- 4H-silicon carbide in No. 186, B substituting for C neighboring vanadium substituting for Si, 4H phase, net charge -1, total spin 1/2, k sites of the carbon and silicon sublattices, approximate point group Cs: DD-PBE0 on HSE06 geometries (remark: a mean over unlike nuclei or directions; sensitive to the k-mesh) spin population summed over all B atoms -0.03 electrons, spin population summed over all C atoms -0.01 electrons, spin population summed over all Si atoms 0.07 electrons, spin population summed over all V atoms 0.96 electrons
- cubic boron nitride, O–Si complex (ON–SiB), net charge +1, electron spin 1/2, roughly Cs local symmetry: HSE06 (remark: this charge is never the stable one) spin population summed over all B atoms 0.55 electrons, spin population summed over all N atoms 0.16 electrons, spin population summed over all O atoms 0.12 electrons, spin population summed over all Si atoms 0.16 electrons
- sinoite (disilicon dinitride oxide), B–N complex (BSi–NO), charge state +1, total spin 1/2, approximate point group C1: HSE06 spin population summed over all B atoms 0.00 electrons, spin population summed over all N atoms 0.95 electrons, spin population summed over all O atoms 0.01 electrons, spin population summed over all Si atoms 0.04 electrons